α-cristobalite SiO2(101) slab bearing 4.9 single silanols (≡Si-OH) per square nanometer of surface, band of the O-H stretch of weakly hydrogen-bonded OH bonded to Si (the higher in wavenumber of 2 such; one mode per cell) at the reacting site after the step O-H* + MoCl5 → O-MoCl4* + HCl, 1.6 nm² cell; rev-vdW-DF2 (remark: such values missed their lab check in r2SCAN+rVV10; the product may have lower forms); harmonic wavenumber: 3592 1/cm